## Ru$_2$WO$_6$ (space group P$\bar{4}$2$_1$m, no. 113)
r2SCAN results
ρ: 8.26 g/cm^3
cohesive energy E$_c$: 5.76 eV/atom
density of states at the Fermi level: 0.239 per eV per atom

## Ba2LaBiNi2Ru2O12 (space group R-3)
r2SCAN results
formation energy per atom: -1.97 eV/atom

## NbInSn (space group P2/m, no. 10), no spin
r2SCAN results
volume: 21.6 Å³ per atom

## molybdenum mononitride (space group Cmc2$_1$, no. 36)
r2SCAN results
ρ: 9.07 g/cm^3
cohesive energy E$_c$: 5.73 eV/atom
density of states at the Fermi level: 0.347 per eV per atom
expt.: MoN (hexagonal): density 9.2 g/cm³ (298 K)

## sulfur (111) (space group Pa$\bar{3}$, no. 205)
r2SCAN+D4 results
ionization potential (IP): 6.08 eV

## Rb$_2$CuPd$_2$S$_4$ (space group Pm, no. 6)
r2SCAN+rVV10 results
largest site-resolved magnetic moment: 0.36 μB
magnetization: 0.00 T
FM stabilisation energy against the most favourable competing order: -9.7 meV per magnetic atom

## monoclinic yttrium nickelate perovskite, start: HSE06
G0W0 from HSE06 results
HSE06+G0W0 band gap: 1.52 eV
minimum direct quasiparticle gap within a single spin channel (G_0W_0, HSE06 starting point): 1.81 eV
spin splitting of the conduction band edge (HSE06+G0W0): 0.88 eV
energy separation between spin-up and spin-down valence band maxima from one-shot GW on HSE06: 0.65 eV

## Fe$_3$In (space group Pm$\bar{3}$m, no. 221)
r2SCAN results
bulk modulus B: 132 GPa